DD-PBE0 run on fluorine substituting for oxygen in amorphous InGaZnO4, at an O site originally bonded to Zn at 1.91 Å, In at 2.16 Å, In at 2.16 Å, In at 2.29 Å (remark: a learned potential made the glass; not checked against measurements; one site in one model; includes a lasting rearrangement of the glass) finished: transition level ε(1+/1−) measured down from the CBM = -0.69 eV